Computed values

orthorhombic B4GaTa (Pmmm) / GGA-PBE (remark: without LO-TO splitting) / highest zone-center phonon: 817 cm-1
monoclinic Se8Sn3Ti (P2/m), +2.25% (100) biaxial strain, out-of-plane dimension fixed / r2SCAN+D3(BJ) / density of states within about 0.4 eV of the Fermi level: 0.236 states/eV per atom / energy relative to the unstrained cell: 10.23 meV/atom / mean in-plane stress, positive in tension: 2.769 GPa
orthorhombic HfN3TiZr (Imm2), +1.5% [100] uniaxial strain, lateral dimensions fixed / SevenNet-l3i5 (machine-learned potential) / energy relative to the unstrained cell: 3.080 meV/atom / uniaxial stress, positive in tension: 5.782 GPa
monoclinic ordered PtGe0.25Si0.75 (Pm), at 16 GPa / RPBE / calculated band gap: 0.00 eV